{"compound": "Pd2AuHg", "space_group": "P4/mmm, No. 123", "method": "DFT (r2SCAN)", "formation energy from the elements [eV per atom]": -0.20}
{"compound": "Ba6CaNi2W3O18", "space_group": "P-3m1", "method": "DFT (r2SCAN)", "formation energy from the elements [eV per atom]": -2.77}
{"compound": "PdPt2Cu", "space_group": "Cmmm", "method": "DFT (r2SCAN)", "formation energy from the elements [eV per atom]": -0.11}
{"compound": "β-V3S", "method": "DFT (r2SCAN)", "formation energy from the elements [eV per atom]": -0.63}
{"compound": "Cu(N2)(AsF6)", "space_group": "Pna21", "method": "r2SCAN+rVV10", "formation energy from the elements [eV per atom]": -1.68}
{"compound": "ordered LiMgSb0.5As0.5", "space_group": "I-42d, No. 122", "method": "r2SCAN+rVV10", "formation energy from the elements [eV per atom]": -0.77}
{"compound": "FeIr2Be", "space_group": "Fm-3m, No. 225", "method": "DFT (r2SCAN)", "formation energy from the elements [eV per atom]": -0.37}
{"compound": "Sc2CoGa", "space_group": "Fm-3m, No. 225", "system": "ISPIN = 1", "method": "DFT (r2SCAN)", "formation energy from the elements [eV per atom]": -0.40}
{"compound": "La2Ni7Al3", "space_group": "P2/m", "method": "DFT (r2SCAN)", "formation energy from the elements [eV per atom]": -0.45}
{"compound": "Zr8CuB15", "space_group": "P-6m2, No. 187", "system": "ISPIN = 1", "method": "DFT (r2SCAN)", "formation energy from the elements [eV per atom]": -0.94}
{"compound": "Er4Os7Ge6", "space_group": "Im-3m", "method": "DFT (r2SCAN)", "formation energy from the elements [eV per atom]": -0.49}
{"compound": "LaFeSi", "space_group": "P4/nmm, No. 129", "method": "DFT (r2SCAN)", "formation energy from the elements [eV per atom]": -0.48}